Simulation summary

crystal; method; remark; result
Al(CH3)2* + MoO2Cl2* → Al(CH3)2Cl* + MoO2Cl* on Mo(321); harmonic transition-state theory on rev-vdW-DF2; "this method missed its lab check on barriers; the barrier may be too low, as DFT didn't follow the whole path; a much lower path may exist"; "log10 of the site-normalized forward rate constant in s⁻¹ at unit coverages, 200 °C -8.4; log10 of the site-normalized forward rate constant in s⁻¹ at unit coverages, 300 °C -4.7; log10 of the site-normalized forward rate constant in s⁻¹ at unit coverages, 400 °C -2.1; log10 of the reverse rate constant in s⁻¹ at 300 °C, per site at unit coverages -3.8"
the reaction SiCl2I* → SiCl2* + I* on Si-terminated CoSi2(111); harmonic transition-state theory on rev-vdW-DF2; this method missed its lab check on barriers; "log10 k_fwd (s⁻¹) at 200 °C 12.0; log10 k_fwd (s⁻¹) at 300 °C 12.0; log10 k_fwd (s⁻¹) at 400 °C 12.1; log10 of the reverse rate constant in s⁻¹ at 300 °C, per site at unit coverages 8.3"
dissociation of adsorbed CH3NH into adsorbed CH3 and NH on Si-terminated hexagonal MoSi2(10-11); harmonic transition-state theory on RPBE//rev-vdW-DF2; -; "log10 k_fwd (s⁻¹) at 200 °C -9.9; log10 k_fwd (s⁻¹) at 300 °C -5.8; log10 k_fwd (s⁻¹) at 400 °C -2.8; log10 of the reverse rate constant in s⁻¹ at 300 °C, per site at unit coverages -10.3"
surface reaction CH3NCH2_ads → CH3N_ads + CH2_ads on Al3Ta(110), Al termination; harmonic transition-state theory on r²SCAN+rVV10//rev-vdW-DF2; the same calculation in rev-vdW-DF2 missed its lab check on barriers; "log10 k_fwd (s⁻¹) at 200 °C 3.4; log10 k_fwd (s⁻¹) at 300 °C 5.3; log10 k_fwd (s⁻¹) at 400 °C 6.6; log10 of the reverse rate constant in s⁻¹ at 300 °C, per site at unit coverages -2.0; log10 of the reaction probability per gas-surface collision at 300 °C 0.0"